Simulation summary

According to TASK, an O vacancy near the interface of amorphous Al2O3 on amorphous SiO2 (0.5 Å into the amorphous SiO2 from interface 1, at a site bonded to 1 Al + 1 Si) (remark: one site in one model; shallow levels aren't counted) has an equilibrium charge state for EF = E_VBM of a-Al2O3 of 2 e and a charge state of lowest formation energy at the conduction band minimum of amorphous Al2O3 of 0.00 e.